According to HSE, ZnCd₅Se₃Te₃ (space group P3m1) has a calculated largest gap near E_F of 1.104 eV and a calculated gap between the highest occupied and lowest unoccupied levels of 1.104 eV.
In experiments on undoped LaAlO3 (perovskite), the band gap is 5.6 eV (d-state bandgap). According to HSE, an In-for-Al substitution in lanthanum aluminium oxide (LaAlO₃) (space group Imma) (1 in 12) has a calculated largest gap near E_F of 5.295 eV and a calculated gap between the highest occupied and lowest unoccupied levels of 5.295 eV.
According to HSE, a neutral Cd vacancy (site 3 of 5) in Cd₅MgS₆ (space group P3m1) (48-atom cell) has a calculated largest gap near E_F of 1.918 eV, a calculated gap between the highest occupied and lowest unoccupied levels of 0.105 eV, a total spin moment m_s of the cell of 2 Bohr magnetons and a maximum site-projected spin moment of 0.405 Bohr magnetons.
According to HSE, a neutral Se antisite on the S site (site 1 of 5) in Mo₃S₅Se (space group P3m1) (36-atom cell) has a calculated largest gap near E_F of 1.207 eV and a calculated gap between the highest occupied and lowest unoccupied levels of 1.207 eV.